Computed values

Crystal & System & Method & Remark & E$_{segr}$ vs the same defect in bulk CuAl$_2$ (<0 = bound) [eV] \\
\hline
diffusion of the Cu self-interstitial along the coincidence interface of Al-terminated θ-CuAl2(001) with O-terminated α-quartz SiO2(0001) & 3:5 lattice match, 15° rotation, strains of 3.5% and -0.4% in SiO$_2$ & RPBE & the same calculation in r2SCAN missed its lab check; an idealized interface & -1.03 \\